Calculated properties

According to PBEsol, Cd2S4Se3Zn5 (R3m, No. 160) (remark: doubtful) has an ε(0) of 10.0.
According to PBEsol, AsN4PSr (Cc, No. 9) (at the lattice parameters of CaAsPN4) has an ε(0) of 10.4.
At the PBEsol level, GaMg2N4P (Pmn21, No. 31) ((001) biaxial strain, ε = +0.8%) shows an ε(0) of 9.4.
At the r2SCAN level, Ba3O9Sc4 (R-3, No. 148) (remark: doubtful: the cell's symmetry or starting geometry may have kept it from a lower structure) shows an ε(0) of 26.1.